According to revTPSS, NdDyNi3P3O [P4/nmm] (remark: 4f levels left out) has a calculated E_gap of 0.00 eV.

At the linear response in r2SCAN level, Nb₃Zr₃C [Fd3̄m, cubic] (spin-orbit: if heavy) shows an electron-phonon coupling constant λ of 1.26.

At the r2SCAN level, ordered NiGe₀.₅Si₀.₅ [P2₁/m, monoclinic] shows a net spin moment of 0.00 μB per atom.

At the r2SCAN level, ordered Mg₀.₇₅Zn₀.₂₅O [Pm3̄m, cubic] (temperature: 300, grain: 20) shows a lattice thermal conductivity along the c axis at 300 K (BTE, r2SCAN) of 23.00 W/mK.

According to PBEsol, the AlIr₄Mg₃(211) surface [Im3̄m, cubic] has a work function φ of 4.31 eV.

According to r2SCAN, the Pt₂Ta(110) surface [Cmcm, orthorhombic] has a surface energy per unit area of 2.28 J m⁻².

At the HSE06 level, IrNiFe₂TaTi₃As₄ [Cm, monoclinic] shows a calculated lowest direct bandgap of 1.53 eV.

According to Boltzmann transport in two models of scattering (r2SCAN's bands fitted to HSE06's, with spin-orbit coupling), Pb6Bi4SnTe11Se2 [P-1] (temperature: 600, bands: hse06, doping: 19) has a two-signed Seebeck coefficient S (T = 600 K) of -164 μV/K.

At the r2SCAN+rVV10 level, alpha-magnesium chloride shows a bulk elastic modulus of 24 GPa.

According to r2SCAN+U, CsHf2V3O12 [R-3c] has a shear modulus G of 39 GPa and a Young's modulus E of 102 GPa.

According to HSE06, InScSb₂B₃N₃Te₆ [P3, trigonal] has a calculated lowest direct bandgap of 0.68 eV.

At the r2SCAN level, the (100) surface plane of MoO₃ (molybdenum trioxide) [I23, cubic] (remark: may be polar) shows a surface energy per unit area of 1.54 J m⁻².